First-principles data

With r2SCAN+rVV10, we obtain for an MFM capacitor at V = 0 (film: Pca21 Hf0.5Zr0.5O2 (001), both electrodes: TiN (111) with Ti termination) (8 cation planes thick, ordered alloy, rock-salt TiN strained to fit the film, abrupt single-domain model, polarization counted from cubic fluorite, polarized from bottom to top, with one O vacancy between cation planes 3 and 4 from the bottom, on a site that is threefold in the bulk, one per 79 Å², neutral cell, planes counted from the interface that the polarization points away from) (remark: not checked against measurements; the film became distorted at an interface) a defect-induced Δ(E_band − EF) in cation plane 1 of 0.00 eV, a defect-induced Δ(E_band − EF) in cation plane 2 of 0.00 eV, a defect-induced Δ(E_band − EF) in cation plane 3 of 0.02 eV, a defect-induced Δ(E_band − EF) in cation plane 4 of 0.06 eV, a defect-induced Δ(E_band − EF) in cation plane 5 of 0.03 eV and a defect-induced Δ(E_band − EF) in cation plane 6 of 0.00 eV.